First-principles data

beta-MoSi2 [P6222], interstitial Ar by DFT-HSE06 (remark: the guest may have taken a host atom's site; this charge state isn't settled) -> d_min(Ar–Si), q = -4 2.35 Å